Simulation summary

r²SCAN-D4//ωB97X-D3(BJ) gives the CuCl···H2O precursor complex on the gas-phase oxidative-addition pathway to CuH(OH)Cl (singlet) (remark: not checked against measurements) an enthalpy at 298 K relative to the separated reactants of -124.1 kJ/mol.

r²SCAN-D4//ωB97X-D3(BJ) gives the prereaction complex for SiCl(CH3)3(g) + Si(O)(OSiH3)3(g) → SiCl(CH2)(CH3)2(g) + Si(OH)(OSiH3)3(g) (doublet; second reactant: a molecular model of a non-bridging oxygen, which is an Si-O radical; surface modeled: silica) (remark: not checked against measurements) an enthalpy at 298 K relative to the separated reactants of -30.2 kJ/mol.